{"compound": "HfSi4Ti", "space_group": "Amm2", "system": "(010) facet, slab thickness = 5.4 Å", "method": "r²SCAN", "work function φ [eV]": 4.58}
{"compound": "Mo2Nb2W", "space_group": "R-3m", "system": "(0001) facet, slab thickness = 4.6 Å", "method": "r²SCAN", "work function φ [eV]": 3.52}
{"compound": "AsNb2P", "space_group": "Pc", "system": "(010) facet, slab thickness = 9.6 Å", "method": "GGA-PBEsol", "work function φ [eV]": 4.01}
{"compound": "Al2CoNi2Ti", "space_group": "Amm2", "system": "(010) facet, slab thickness = 6.2 Å", "method": "GGA-PBEsol", "work function φ [eV]": 4.71}